Relaxed structures from a DFT study of RhCl3 adsorbed on Al/Rh-terminated RhAl(110) precovered with 15.8 Rh per nm²

They can include metastable forms and reference structures, such as a clean host or a free molecule. Learned potentials proposed many of the starting structures, and made any amorphous part.

A slab (Al32Cl3Rh49), relaxed in rev-vdW-DF2 with the first 32 atoms held:
84
Lattice="10.3569 0 0 -3.4523 9.7646 0 0 0 25" pbc="T T F"
Rh 0.863 1.221 6
Al 3.452 1.221 6
Rh 6.042 1.221 6
Al 8.631 1.221 6
Al 0 3.662 6
Rh 2.589 3.662 6
Al 5.178 3.662 6
Rh 7.768 3.662 6
Rh -0.863 6.103 6
Al 1.726 6.103 6
Rh 4.315 6.103 6
Al 6.905 6.103 6
Al -1.726 8.544 6
Rh 0.863 8.544 6
Al 3.452 8.544 6
Rh 6.042 8.544 6
Al 0 0 8.114
Rh 2.589 0 8.114
Al 5.178 0 8.114
Rh 7.768 0 8.114
Rh -0.863 2.441 8.114
Al 1.726 2.441 8.114
Rh 4.315 2.441 8.114
Al 6.905 2.441 8.114
Al -1.726 4.882 8.114
Rh 0.863 4.882 8.114
Al 3.452 4.882 8.114
Rh 6.042 4.882 8.114
Rh -2.589 7.324 8.114
Al 0 7.324 8.114
Rh 2.589 7.324 8.114
Al 5.179 7.324 8.114
Rh 0.869 1.222 10.198
Rh 6.048 1.206 10.192
Al 8.631 1.222 10.225
Al 0.012 3.659 10.199
Rh 2.596 3.652 10.239
Rh 7.763 3.687 10.175
Rh -0.857 6.108 10.202
Rh 4.321 6.083 10.21
Al 6.899 6.106 10.222
Al -1.716 8.541 10.204
Rh 0.876 8.528 10.244
Rh 6.028 8.56 10.181
Al 3.472 1.21 10.254
Al 5.172 3.65 10.26
Al 1.741 6.093 10.254
Al 3.44 8.529 10.276
Rh -0.872 2.49 12.244
Rh 7.722 7.382 12.226
Rh 7.75 0.035 12.307
Rh 4.385 2.361 12.298
Al 6.941 2.501 12.258
Rh 0.823 4.859 12.255
Rh 6.029 4.893 12.338
Rh 2.611 7.219 12.343
Al 5.171 7.377 12.297
Rh -0.879 9.738 12.264
Al 10.323 0.081 12.385
Al 1.756 2.414 12.437
Al -1.741 4.977 12.378
Al 3.493 4.74 12.523
Al 0.015 7.305 12.494
Al 1.716 9.6 12.554
Rh 6.14 1.394 14.238
Rh 7.988 3.539 14.265
Rh 4.512 6.254 14.338
Rh 6.246 8.404 14.294
Rh 1.218 0.818 14.413
Rh -0.48 5.695 14.437
Rh 0.406 3.264 14.452
Rh 2.106 5.27 14.522
Rh 7.256 6.024 14.516
Rh -1.405 8.098 14.469
Rh 3.742 0.382 14.617
Rh 3.029 2.876 14.556
Rh 8.976 1.19 14.667
Rh 1.338 7.739 14.675
Rh 3.698 8.72 14.721
Rh 5.462 3.882 14.861
Rh 6.775 0.554 16.564
Cl 1.184 9.367 16.665
Cl 5.851 2.926 16.937
Cl 8.996 1.036 16.981

A slab (Al32Cl3Rh49), relaxed in rev-vdW-DF2 with the first 32 atoms held:
84
Lattice="10.3569 0 0 -3.4523 9.7646 0 0 0 25" pbc="T T F"
Rh 0.863 1.221 6
Al 3.452 1.221 6
Rh 6.042 1.221 6
Al 8.631 1.221 6
Al 0 3.662 6
Rh 2.589 3.662 6
Al 5.178 3.662 6
Rh 7.768 3.662 6
Rh -0.863 6.103 6
Al 1.726 6.103 6
Rh 4.315 6.103 6
Al 6.905 6.103 6
Al -1.726 8.544 6
Rh 0.863 8.544 6
Al 3.452 8.544 6
Rh 6.042 8.544 6
Al 0 0 8.114
Rh 2.589 0 8.114
Al 5.178 0 8.114
Rh 7.768 0 8.114
Rh -0.863 2.441 8.114
Al 1.726 2.441 8.114
Rh 4.315 2.441 8.114
Al 6.905 2.441 8.114
Al -1.726 4.882 8.114
Rh 0.863 4.882 8.114
Al 3.452 4.882 8.114
Rh 6.042 4.882 8.114
Rh -2.589 7.324 8.114
Al 0 7.324 8.114
Rh 2.589 7.324 8.114
Al 5.179 7.324 8.114
Rh 0.89 1.212 10.244
Al 3.475 1.214 10.243
Rh 6.062 1.219 10.238
Al 0.008 3.64 10.228
Rh 7.783 3.647 10.219
Rh 2.597 3.658 10.212
Al 5.192 3.657 10.224
Rh -0.888 6.098 10.178
Al 1.712 6.097 10.191
Rh 4.292 6.101 10.181
Al 6.895 6.096 10.209
Rh 6.054 8.542 10.193
Rh 0.864 8.555 10.189
Al 3.464 8.559 10.25
Al 8.662 1.211 10.254
Al -1.724 8.557 10.273
Rh 0.812 4.918 12.228
Rh 6.007 4.897 12.242
Rh 2.487 7.32 12.243
Rh -0.808 2.417 12.333
Rh 4.342 2.453 12.266
Al -0.122 7.303 12.294
Al 5.052 7.254 12.316
Rh 7.688 7.307 12.277
Rh 4.444 9.735 12.293
Rh 2.71 0.002 12.351
Al 6.974 2.442 12.444
Al 1.792 2.47 12.445
Al 3.409 4.885 12.422
Al 8.58 4.874 12.397
Al 5.355 0.028 12.498
Al 0.186 0.088 12.572
Rh 5.995 8.412 14.209
Rh -0.568 5.912 14.314
Rh 0.856 8.307 14.258
Rh 4.663 5.86 14.391
Rh 4.5 1.158 14.547
Rh 3.221 3.435 14.469
Rh 5.809 3.42 14.464
Rh 0.64 3.473 14.468
Rh 8.367 3.473 14.482
Rh 2.014 5.82 14.454
Rh 1.877 1.143 14.586
Rh 7.07 1.088 14.559
Rh 7.216 5.814 14.648
Rh 3.426 8.224 14.609
Rh -1.745 8.296 14.662
Rh 9.67 1.236 14.834
Cl 4.388 7.215 16.541
Rh 6.712 7.629 16.474
Cl -1.363 7.764 16.906
Cl 9.798 0.281 16.973

A slab (Al32Cl3Rh49), relaxed in rev-vdW-DF2 with the first 32 atoms held:
84
Lattice="10.3569 0 0 -3.4523 9.7646 0 0 0 25" pbc="T T F"
Rh 0.863 1.221 6
Al 3.452 1.221 6
Rh 6.042 1.221 6
Al 8.631 1.221 6
Al 0 3.662 6
Rh 2.589 3.662 6
Al 5.178 3.662 6
Rh 7.768 3.662 6
Rh -0.863 6.103 6
Al 1.726 6.103 6
Rh 4.315 6.103 6
Al 6.905 6.103 6
Al -1.726 8.544 6
Rh 0.863 8.544 6
Al 3.452 8.544 6
Rh 6.042 8.544 6
Al 0 0 8.114
Rh 2.589 0 8.114
Al 5.178 0 8.114
Rh 7.768 0 8.114
Rh -0.863 2.441 8.114
Al 1.726 2.441 8.114
Rh 4.315 2.441 8.114
Al 6.905 2.441 8.114
Al -1.726 4.882 8.114
Rh 0.863 4.882 8.114
Al 3.452 4.882 8.114
Rh 6.042 4.882 8.114
Rh -2.589 7.324 8.114
Al 0 7.324 8.114
Rh 2.589 7.324 8.114
Al 5.179 7.324 8.114
Rh 0.868 1.22 10.206
Al 3.474 1.225 10.204
Rh 6.046 1.213 10.207
Al 8.642 1.215 10.218
Al 5.162 3.645 10.203
Al -0.005 3.669 10.198
Rh 2.571 3.664 10.198
Rh 7.74 3.663 10.181
Rh -0.859 6.111 10.195
Rh 4.319 6.1 10.197
Rh 0.885 8.538 10.241
Rh 6.067 8.534 10.241
Al 1.734 6.12 10.272
Al 6.91 6.114 10.255
Al -1.702 8.536 10.254
Al 3.463 8.522 10.251
Rh 2.649 0.048 12.234
Rh 7.778 0.007 12.239
Rh 9.467 2.494 12.222
Rh 4.286 2.438 12.283
Al 3.325 4.842 12.335
Rh 0.76 4.902 12.293
Rh 5.932 4.883 12.271
Al 8.503 4.856 12.314
Rh -2.486 7.303 12.33
Al 0.056 0.015 12.435
Al 6.862 2.44 12.387
Al 1.683 2.456 12.406
Rh 2.679 7.321 12.358
Al 0.147 7.336 12.525
Al 5.318 7.336 12.495
Al 1.764 9.762 12.512
Rh 8.091 3.424 14.333
Rh -0.85 5.787 14.346
Rh 4.296 5.848 14.303
Rh 1.467 0.991 14.439
Rh 6.673 1.012 14.425
Rh 9.254 1.016 14.44
Rh 2.929 3.414 14.373
Rh 0.33 3.339 14.477
Rh 5.509 3.415 14.482
Rh -0.826 8.481 14.515
Rh 4.477 8.48 14.519
Rh 4.073 0.995 14.596
Rh 6.854 5.759 14.632
Rh 7.002 8.425 14.556
Rh 1.936 8.401 14.697
Rh 1.743 5.68 14.802
Rh 0.264 7.286 16.307
Cl -2.021 6.04 16.515
Cl 1.189 9.562 16.727
Cl 1.856 5.615 17.111

A slab (Al32Cl3Rh49), relaxed in rev-vdW-DF2 with the first 32 atoms held:
84
Lattice="10.3569 0 0 -3.4523 9.7646 0 0 0 25" pbc="T T F"
Rh 0.863 1.221 6
Al 3.452 1.221 6
Rh 6.042 1.221 6
Al 8.631 1.221 6
Al 0 3.662 6
Rh 2.589 3.662 6
Al 5.178 3.662 6
Rh 7.768 3.662 6
Rh -0.863 6.103 6
Al 1.726 6.103 6
Rh 4.315 6.103 6
Al 6.905 6.103 6
Al -1.726 8.544 6
Rh 0.863 8.544 6
Al 3.452 8.544 6
Rh 6.042 8.544 6
Al 0 0 8.114
Rh 2.589 0 8.114
Al 5.178 0 8.114
Rh 7.768 0 8.114
Rh -0.863 2.441 8.114
Al 1.726 2.441 8.114
Rh 4.315 2.441 8.114
Al 6.905 2.441 8.114
Al -1.726 4.882 8.114
Rh 0.863 4.882 8.114
Al 3.452 4.882 8.114
Rh 6.042 4.882 8.114
Rh -2.589 7.324 8.114
Al 0 7.324 8.114
Rh 2.589 7.324 8.114
Al 5.179 7.324 8.114
Rh 0.88 1.211 10.215
Al 3.465 1.205 10.225
Rh 6.047 1.22 10.209
Al 8.65 1.228 10.221
Al 5.164 3.648 10.205
Al -0.013 3.653 10.21
Rh 2.571 3.655 10.184
Rh 7.743 3.661 10.191
Rh -0.866 6.1 10.186
Al 1.726 6.116 10.249
Rh 4.319 6.106 10.195
Rh 0.886 8.536 10.243
Al 3.474 8.536 10.239
Rh 6.069 8.54 10.235
Al 6.91 6.109 10.256
Al -1.692 8.535 10.256
Rh 7.786 0.036 12.238
Rh 0.763 4.914 12.246
Rh 2.637 0.015 12.314
Rh 4.273 2.462 12.275
Rh 9.476 2.461 12.261
Al 8.506 4.819 12.328
Al 3.326 4.85 12.303
Rh 5.937 4.856 12.263
Rh -2.477 7.302 12.301
Rh 2.69 7.317 12.326
Al 0.06 0.022 12.42
Al 5.23 0.023 12.437
Al 1.669 2.471 12.406
Al 6.858 2.454 12.448
Al 5.324 7.355 12.465
Al 0.147 7.418 12.595
Rh 2.896 3.475 14.343
Rh 4.321 5.846 14.278
Rh -0.88 5.862 14.261
Rh 6.611 0.941 14.442
Rh 1.402 1.059 14.448
Rh 8.127 3.393 14.411
Rh 9.174 0.918 14.451
Rh 4.035 0.995 14.488
Rh 1.747 5.824 14.522
Rh 4.421 8.439 14.503
Rh 7.006 8.453 14.531
Rh 5.452 3.332 14.582
Rh 6.814 5.938 14.575
Rh 1.795 8.407 14.563
Rh 0.371 3.555 14.743
Rh -0.76 8.53 14.789
Rh 8.249 5.313 16.47
Cl 6.78 3.442 16.57
Cl -1.301 7.468 16.825
Cl -0.099 3.943 16.969

A slab (Al32Cl3Rh49), relaxed in rev-vdW-DF2 with the first 32 atoms held:
84
Lattice="10.3569 0 0 -3.4523 9.7646 0 0 0 25" pbc="T T F"
Rh 0.863 1.221 6
Al 3.452 1.221 6
Rh 6.042 1.221 6
Al 8.631 1.221 6
Al 0 3.662 6
Rh 2.589 3.662 6
Al 5.178 3.662 6
Rh 7.768 3.662 6
Rh -0.863 6.103 6
Al 1.726 6.103 6
Rh 4.315 6.103 6
Al 6.905 6.103 6
Al -1.726 8.544 6
Rh 0.863 8.544 6
Al 3.452 8.544 6
Rh 6.042 8.544 6
Al 0 0 8.114
Rh 2.589 0 8.114
Al 5.178 0 8.114
Rh 7.768 0 8.114
Rh -0.863 2.441 8.114
Al 1.726 2.441 8.114
Rh 4.315 2.441 8.114
Al 6.905 2.441 8.114
Al -1.726 4.882 8.114
Rh 0.863 4.882 8.114
Al 3.452 4.882 8.114
Rh 6.042 4.882 8.114
Rh -2.589 7.324 8.114
Al 0 7.324 8.114
Rh 2.589 7.324 8.114
Al 5.179 7.324 8.114
Rh 0.872 1.207 10.21
Rh 6.03 1.225 10.181
Al 8.636 1.241 10.187
Rh 2.609 3.638 10.232
Al 0.016 3.654 10.22
Rh 7.764 3.684 10.194
Rh -0.852 6.094 10.218
Al 1.746 6.077 10.243
Rh 4.311 6.099 10.188
Al 6.913 6.122 10.191
Al -1.71 8.534 10.232
Rh 0.879 8.52 10.243
Rh 6.037 8.562 10.198
Al 3.47 1.19 10.255
Al 5.17 3.649 10.263
Al 3.441 8.531 10.253
Rh 7.697 0.143 12.209
Rh 9.475 2.466 12.239
Rh 6.009 5.006 12.23
Rh 4.352 2.333 12.327
Rh 0.907 4.835 12.289
Rh 2.646 7.204 12.318
Rh 7.734 7.342 12.257
Rh -0.841 9.715 12.306
Al 10.337 0.017 12.427
Al 1.738 2.359 12.395
Al 6.894 2.589 12.356
Al -1.726 4.901 12.421
Al 0.024 7.245 12.438
Al 5.167 7.476 12.367
Al 3.481 4.713 12.565
Al 1.733 9.596 12.572
Rh 6.332 1.237 14.325
Rh 4.615 6.113 14.33
Rh 9.003 0.892 14.442
Rh 0.501 3.106 14.444
Rh 8.171 3.352 14.395
Rh 6.434 8.241 14.417
Rh 1.296 0.673 14.487
Rh -0.399 5.561 14.47
Rh 7.323 5.8 14.454
Rh -1.254 7.978 14.476
Rh 3.834 8.605 14.468
Rh 5.6 3.773 14.612
Rh 1.362 7.593 14.571
Rh 3.862 0.2 14.702
Rh 3.075 2.677 14.662
Rh 2.144 5.101 14.671
Cl 5.116 1.096 16.538
Cl 3.525 5.514 16.581
Rh 4.38 3.328 16.671
Cl 4.967 3.483 18.85

A slab (Al32Rh48), relaxed in rev-vdW-DF2 with the first 32 atoms held:
80
Lattice="10.3569 0 0 -3.4523 9.7646 0 0 0 25" pbc="T T F"
Rh 0.863 1.221 6
Al 3.452 1.221 6
Rh 6.042 1.221 6
Al 8.631 1.221 6
Al 0 3.662 6
Rh 2.589 3.662 6
Al 5.178 3.662 6
Rh 7.768 3.662 6
Rh -0.863 6.103 6
Al 1.726 6.103 6
Rh 4.315 6.103 6
Al 6.905 6.103 6
Al -1.726 8.544 6
Rh 0.863 8.544 6
Al 3.452 8.544 6
Rh 6.042 8.544 6
Al 0 0 8.114
Rh 2.589 0 8.114
Al 5.178 0 8.114
Rh 7.768 0 8.114
Rh -0.863 2.441 8.114
Al 1.726 2.441 8.114
Rh 4.315 2.441 8.114
Al 6.905 2.441 8.114
Al -1.726 4.882 8.114
Rh 0.863 4.882 8.114
Al 3.452 4.882 8.114
Rh 6.042 4.882 8.114
Rh -2.589 7.324 8.114
Al 0 7.324 8.114
Rh 2.589 7.324 8.114
Al 5.179 7.324 8.114
Rh 0.894 1.215 10.239
Al 3.483 1.214 10.242
Rh 6.072 1.215 10.239
Al 8.661 1.214 10.242
Al 0.014 3.656 10.225
Rh 2.6 3.656 10.217
Al 5.192 3.656 10.225
Rh 7.779 3.656 10.217
Rh -0.888 6.104 10.195
Al 1.706 6.085 10.191
Rh 4.29 6.104 10.195
Al 6.884 6.085 10.191
Rh 0.859 8.55 10.187
Rh 6.037 8.55 10.187
Al -1.716 8.56 10.259
Al 3.462 8.56 10.259
Rh 2.451 7.316 12.221
Rh 7.63 7.316 12.221
Rh 2.722 0.007 12.335
Rh 7.901 0.007 12.335
Rh -0.824 2.452 12.269
Rh 4.354 2.451 12.269
Rh 0.83 4.9 12.254
Rh 6.008 4.9 12.254
Al 3.427 4.885 12.44
Al 8.606 4.885 12.44
Al -0.145 7.28 12.358
Al 5.033 7.28 12.358
Al 0.166 0.018 12.496
Al 5.345 0.018 12.496
Al 1.796 2.444 12.457
Al 6.975 2.444 12.457
Rh 0.92 8.273 14.309
Rh 6.098 8.273 14.309
Rh -0.451 5.849 14.427
Rh 4.728 5.849 14.427
Rh 0.669 3.404 14.476
Rh 3.243 3.407 14.481
Rh 5.848 3.404 14.476
Rh 8.421 3.408 14.481
Rh 2.144 5.862 14.464
Rh 7.322 5.862 14.464
Rh -1.675 8.184 14.467
Rh 3.504 8.184 14.467
Rh 1.903 1.051 14.606
Rh 4.523 1.129 14.558
Rh 7.081 1.051 14.606
Rh 9.701 1.129 14.558
